| Compound | Symmetry | Case | Method | DOS near EF (about ±0.4 eV) [states/eV per atom] |
|---|---|---|---|---|
| HfRuPdGa | I-4m2 | neutral Ga-on-Pd antisite (GaPd), calculated in a cell of 32 atoms | r2SCAN | 0.386 |
| TiPdGe | P-62m | - | HSE06 | 0.343 |